Calculated properties

According to DFT-r2SCAN, Cu2AgPS4 (space group Pmn2_1) (remark: signs depend on the cell's orientation) has a r33 of 2.13 pm/V, a r23 of -1.91 pm/V, a r42 of -1.52 pm/V, a r13 of -1.10 pm/V and a r51 of -1.04 pm/V.
According to DFT-r2SCAN, ZrBaGe2O7 (space group C2) (remark: signs depend on the cell's orientation) has a r43 of -2.30 pm/V, a r32 of -2.29 pm/V, a r41 of 1.67 pm/V, a r12 of -1.01 pm/V, a r52 of 0.88 pm/V and a r22 of 0.38 pm/V.
According to r²SCAN and r²SCAN+rVV10, Li3VO4·8H2O (space group P1) (remark: signs depend on the cell's orientation) has a r12 of -0.48 pm/V, a r23 of 0.42 pm/V, a r33 of 0.29 pm/V, a r52 of 0.16 pm/V, a r41 of -0.11 pm/V and a r63 of 0.10 pm/V.
At the DFT-r2SCAN level, CuGa5S8 (space group C2) (remark: signs depend on the cell's orientation) shows a r12 of -2.31 pm/V, a r32 of 2.30 pm/V, a r43 of 2.26 pm/V, a r61 of -2.24 pm/V, a r63 of -0.58 pm/V and a r22 of -0.58 pm/V.
At the DFT-r2SCAN level, Pb3Zn3WO6(PO4)2 (space group P321) (remark: signs depend on the cell's orientation) shows a r11 of 6.19 pm/V and a r41 of 0.38 pm/V.
According to DFT-r2SCAN, TiZrPb2O6 (space group P4mm) (remark: signs depend on the cell's orientation) has a r51 of 28.4 pm/V, a r13 of 7.09 pm/V and a r33 of 3.94 pm/V.
At the DFT-r2SCAN level, La2Al2GeS8 (space group Cmc21) (remark: signs depend on the cell's orientation) shows a r33 of -1.50 pm/V, a r13 of 1.21 pm/V, a r42 of 0.59 pm/V, a r23 of 0.53 pm/V and a r51 of 0.40 pm/V.
According to DFT-r2SCAN, hexagonal CdLiBO3 (remark: signs depend on the cell's orientation) has a r11 of -1.40 pm/V and a r22 of 0.03 pm/V.